DFT results

HSE06 predicts that 4H-SiC in P63mc has a calculated Eg^dir of 4.437 eV. In experiments on SiC (cubic, F-43m), the smallest direct gap is 6.0 eV (300 K). HSE06 predicts that In2ScYN4 in I4/mmm, No. 139 has a minimum optical phonon frequency ω_min at the Γ point (imaginary modes negative) of 117.3 cm-1.